Computed values

Calculations on W on Hf's site next to interstitial H in HfZrO4 (Pc) (polar orthorhombic phase, Hf and Zr in alternate (001) planes, charge -2, spin 1/2, about C1 symmetry) with PBEsol on HSE06 geometries yield a total net spin on hydrogen atoms of 0.03 electrons, a total net spin on hafnium atoms of 0.01 electrons, a total net spin on oxygen atoms of 0.21 electrons, a total net spin on tungsten atoms of 0.69 electrons and a total net spin on zirconium atoms of 0.05 electrons.